In experiments on BaTaO2N (perovskite, Pm-3m), the optical gap is 1.9 eV (powder, from absorption onset wavelength, diffuse reflectance). HSE06 predicts that BaTaO2N (P4mm, #99) has a theoretical band gap of 2.6 eV.
r2SCAN gives NaGeNbO5 (P21/c, #14) a gap slope with pressure of 5.8 meV/GPa, a theoretical gap slope with log volume of -0.42 eV, a theoretical least direct gap slope with log volume of -0.42 eV and a hydrostatic bulk modulus of 73.5 GPa.
r2SCAN predicts that YFe8Al4 intermetallic (I4/mmm, #139) has an interband ε2 (3 eV) of 11 and an interband ε2 (5 eV) of 6.9.
r2SCAN gives the titanium indium carbide Ti4In2C (I41/amd, #141) a field gradient Vzz (In) of -7.68 ×10²¹ V/m², a field gradient's asymmetry (In) of 0.85, a quadrupole coupling size (In) of 143 MHz, a highest NQR line (In) of 22.4 MHz, a field gradient Vzz (C) of 0.42 ×10²¹ V/m² and a field gradient's asymmetry (C) of 0.00.
r2SCAN gives CePt2In intermetallic (P63/mmc, #194) a net magnetic moment of 0.2 μB per atom.
r2SCAN predicts that the yttrium gold germanide YAu2Ge (Cmcm, #63) has a wavelength (dip in reflectance) of 410 nm and a reflectance (dip in reflectance) of 49 %.
r2SCAN+U+rVV10 predicts that BiFe2Si2O9 (P1, #1) has an elastic constant (C44) of 16.7 GPa, an elastic constant (C55) of 21.3 GPa, an elastic constant (C66) of 63.2 GPa, an elastic constant (C14) of -4.4 GPa, an elastic constant (C15) of -6.1 GPa and an elastic constant (C16) of -7.5 GPa.
r2SCAN predicts that Sc2AuZn intermetallic (Fm-3m, #225) has a plasma frequency of 4.90 eV, a rms Fermi velocity of 5.33 ×10⁵ m/s and a resistivity times mean free path of 11.3 ×10⁻¹⁶ Ω m².
r2SCAN+rVV10 shifted to the HSE06 gap predicts that the strontium aluminum telluride SrAl2Te4 (P4/nbm, #125) has a refractive index at 589 nm (across c) of 2.75 and a refractive index at 589 nm (along c) of 3.00.
r2SCAN gives RbBiIF3 (C2/m) a mean electron effective mass of 1.70 electron masses.
r2SCAN predicts that YCuZn11 intermetallic (C2/m, #12) has an electrons per atom (filled shells, Y 4d) of 3.1, a band centre from the Fermi level (filled shells, Y 4d) of -2.08 eV, an electrons per atom (filled shells, Cu 3d) of 9.8, a band centre from the Fermi level (filled shells, Cu 3d) of -3.45 eV, an electrons per atom (filled shells, Zn 3d) of 10 and a band centre from the Fermi level (filled shells, Zn 3d) of -7.69 eV.
r2SCAN+rVV10 predicts that C2H3KN8O2 (P-1, #2) has a hole mass (at 4° from a) of 4.4 m_e and a hole mass (at 8° from c) of 9.9 m_e.
r2SCAN predicts that the zirconium manganese antimonide Zr6MnSb2 (P-62m, #189) has a mean Bader charge (Zr) of 0.95 e, a mean Bader charge (Mn) of -1.99 e and a mean Bader charge (Sb) of -1.86 e.
r2SCAN predicts that ScMgZn6 intermetallic (Amm2, #38) has a permittivity at 633 nm (ε1) of -12 and a permittivity at 633 nm (ε2) of 29.
r2SCAN predicts that the barium silver tin fluoride BaAg2SnF8 (P2/m, #10) has a theoretical least direct gap with spin-orbit coupling of 1.93 eV.
r2SCAN gives Mg3Au2Zn2 (Cmmm) a states at the Fermi level of 0.28 per eV per atom.
r2SCAN shifted to the HSE06 gap predicts that K2Cd2TeO6 (C2/m, #12) has a refractive index at long wavelengths of 1.79, an electronic permittivity of 3.21, a refractive index at 589 nm of 1.82, a birefringence at long wavelengths of 0.072, a birefringence at 589 nm of 0.080 and a Abbe number of 34.
r2SCAN+rVV10 gives C17H18N2O (P21, #4) an energy above hull of 181 meV/atom, a cohesive energy of 4.95 eV/atom and a density of 1.33 g/cm³.
HSE06 gives Ba2ZnAmO6 (Fm-3m) a theoretical band gap of 2.3 eV.
r2SCAN shifted to the HSE06 gap predicts that KLi2As (Pmmn) has a theoretical onset above band gap of 0.54 eV, an onset of direct absorption at 10 per μm of 2.72 eV, a direct absorption at 589 nm of 2.5 per μm and an efficiency of an ideal solar cell 0.5 μm thick by direct absorption of 22.4 %.
r2SCAN gives MgCo2Ga intermetallic (P4/mmm, #123) a field gradient Vzz (Mg) of -0.92 ×10²¹ V/m², a field gradient's asymmetry (Mg) of 0.00, a quadrupole coupling size (Mg) of 4.45 MHz, a highest NQR line (Mg) of 1.33 MHz, a field gradient Vzz (Co) of 1.46 ×10²¹ V/m² and a field gradient's asymmetry (Co) of 0.38.
r2SCAN predicts that Mg2Rh (Pnma) has a field gradient Vzz (Rh) of -2.56 ×10²¹ V/m² and a field gradient's asymmetry (Rh) of 0.08.
r2SCAN predicts that Eu3Pd4As4 (Pmmm) has a mean Bader charge (Eu) of 1.44 e, a mean Bader charge (Pd) of -0.46 e and a mean Bader charge (As) of -0.62 e.
r2SCAN predicts that Mg2H3F (Cmcm, #63) has a mean electron effective mass of 0.54 electron masses.